substitutional nitrogen impurity (N_O) in an amorphous oxide of Ga and Zn in the atomic ratio 1:5, O site with original O–Zn bond lengths of 1.89, 1.94, 1.96 and 2.19 Å, E<sub>F</sub> at the CBM, referenced to ½N<sub>2</sub> and ½O<sub>2</sub>; DD-PBE0 (remark: a learned potential made the glass; not checked against measurements, and a related check on crystals missed; one site in one model); energy required to form the defect in charge state +1 5.81 eV; energy required to form the defect in charge state -1 3.13 eV